Formula & Symmetry & Functional & Minimum optical phonon frequency ω$_{min}$ at the Γ point (imaginary modes negative) [cm⁻¹] \\
\hline
PtPd2In3 & P4/mmm & PET-MAD-S 1.6 (machine-learned potential) & 57.43 \\